Computed values

## MoMnPt2 intermetallic in P4/mmm
r2SCAN, from the Fermi surface results
mean plasma frequency: 3.06 eV

## Ca2RuO4 in Cmce
r2SCAN meta-GGA results
density: 4.68 g/cm³
energy above competing phases: 29 meV/atom
cohesive energy: 5.49 eV/atom
states at Fermi level: 0.18 per eV per atom

## SrCrF6 (strontium chromium fluoride) in P-1
r2SCAN+U results
calculated band gap: 1.05 eV

## NaNO2 in Imm2
r2SCAN meta-GGA results
density: 2.23 g/cm³
cohesive energy: 3.80 eV/atom
experiment: density = 2.17 g/cm³ (293 K, from specific gravity)